First-principles data

clean copper (111) versus OH-terminated amorphous TiO<sub>2</sub> (4.1 OH/nm²), initial uptake of HfCl4 after the inhibitor (dimethylamino)trimethylsilane (100 Pa; a full layer wherever it stays), p<sub>precursor</sub> = 10 Pa by transition-state theory on r2SCAN+rVV10 (no better than guessing on published processes) (remark: this method missed its lab check on sticking probabilities; first steps on ideal surfaces, not a film's selectivity; one patch of a glass that a learned potential made; the limits are for a further step that takes 1 s or no time; this approach missed its lab check on selectivity; uptake on TiO2 is rough) => lower limit of log10 of the uptake rate on Cu(111) over that on TiO2 (150 °C) 3.0, lower limit of log10 of the uptake rate on Cu(111) over that on TiO2 (250 °C) 0.2, lower limit of log10 of the uptake rate on Cu(111) over that on TiO2 (350 °C) -1.7, upper limit of log10 of the uptake rate on Cu(111) over that on TiO2 (150 °C) 6.0, upper limit of log10 of the uptake rate on Cu(111) over that on TiO2 (250 °C) 5.8, upper limit of log10 of the uptake rate on Cu(111) over that on TiO2 (350 °C) 5.5